{"formula": "amorphous HfO2 on amorphous InGaZnO4", "case": "O vacancy (charge +2; 1.8 Å into the amorphous HfO2 from the interface; nearest its centre are O at 1.8 Å, Hf at 2.2 Å and O at 2.4 Å) in a stack", "xc": "PBEsol on HSE06 geometries", "remark": "atoms' shifts narrowly missed their lab check; one small model of the interface", "initial-state shift in the 1s binding energy of one oxygen atom caused by the defect centered 3.3 Å away [eV]": 0.30, "initial-state shift in the 1s binding energy of one oxygen atom caused by the defect centered 3.4 Å away [eV]": 0.33, "initial-state shift in the 1s binding energy of one oxygen atom caused by the defect centered 3.5 Å away [eV]": 0.45, "initial-state shift in the 4f binding energy of one hafnium atom caused by the defect centered 3.6 Å away [eV]": 0.65, "initial-state shift in the 4f binding energy of one hafnium atom caused by the defect centered 3.7 Å away [eV]": 0.32}
{"formula": "amorphous InGaZn4O7 capped with amorphous Al2O3", "case": "O vacancy with added N (charge +4; spin moment 1 μB; 1.7 Å into the amorphous InGaZn4O7 from the interface; nearest its centre are N at 0.0 Å, O at 1.3 Å and O at 1.3 Å) in a stack", "xc": "PBEsol on HSE06 geometries", "remark": "atoms' shifts narrowly missed their lab check; one small model of the interface; includes a wider rearrangement of the stack; atoms move off their sites", "initial-state O 1s core-level shift (CLS) in binding energy due to the defect for a single atom at 3.5 Å from its centre (lower in value of 2 inequivalent sites there) [eV]": -0.47, "initial-state O 1s core-level shift (CLS) in binding energy due to the defect for a single atom at 3.5 Å from its centre (higher in value of 2 inequivalent sites there) [eV]": 0.88, "initial-state shift in the 1s binding energy of one oxygen atom caused by the defect centered 3.6 Å away [eV]": 0.66, "initial-state shift in the 2p binding energy of one zinc atom caused by the defect centered 3.7 Å away [eV]": 1.05}
{"formula": "amorphous SiO2 capped with amorphous HfO2", "case": "interstitial O (charge -2; 0.3 Å into the amorphous SiO2 from the interface; nearest its centre are O at 0.0 Å, Si at 1.6 Å and Hf at 2.1 Å) in a stack", "xc": "PBEsol on HSE06 geometries", "remark": "atoms' shifts narrowly missed their lab check; one small model of the interface; includes a wider rearrangement of the stack; atoms move off their sites", "initial-state shift in the 1s binding energy of one oxygen atom caused by the defect centered 3.4 Å away [eV]": -0.19, "initial-state shift in the 2p binding energy of one silicon atom caused by the defect centered 3.6 Å away [eV]": -0.49, "initial-state shift in the 1s binding energy of one oxygen atom caused by the defect centered 3.7 Å away [eV]": -0.25, "initial-state shift in the 1s binding energy of one oxygen atom caused by the defect centered 3.9 Å away [eV]": -0.83}